Computed values

LaSmRh4Si4 (Cmmm), -1% biaxial strain in the (010) plane
functional: PBEsol
d_max from Rh to its first coordination shell: 2.382 angstrom
strain perpendicular to the (010) plane: 0.925 %

monoclinic MgRh6Pt (C2/m), at a pressure of 5 GPa
functional: r2SCAN
d_max from Rh to its first coordination shell: 2.738 angstrom
volumetric strain: -1.996 %

monoclinic WCo4Rh4 (Cm), (100) plane strained biaxially by +2%
functional: PBEsol
d_max from Rh to its first coordination shell: 2.727 angstrom
strain perpendicular to the (100) plane: -1.192 %

orthorhombic RhAlCu2 (Pmm2), (001) plane strained biaxially by -2%
functional: r2SCAN
d_max from Rh to its first coordination shell: 2.768 angstrom
strain perpendicular to the (001) plane: 1.986 %

Co2RhNi2Al5 (Amm2), +1% biaxial strain in the (010) plane
functional: r2SCAN
d_max from Rh to its first coordination shell: 2.910 angstrom
strain perpendicular to the (010) plane: -0.601 %

Nb3Co2Rh (Cm), at 12 GPa
functional: r2SCAN
d_max from Rh to its first coordination shell: 2.857 angstrom
volumetric strain: -4.816 %

orthorhombic TaRh5 (Cmmm)
functional: r2SCAN
d_max from Rh to its first coordination shell: 2.783 angstrom